GGA-PBE run on LiGe (space group #141), (001) surface plane, 22.9 Å thick film finished: work function = 3.17 eV
GGA-PBE run on hcp Al (space group #194) finished: density of states within about 0.4 eV of the Fermi level = 0.443 states/eV per atom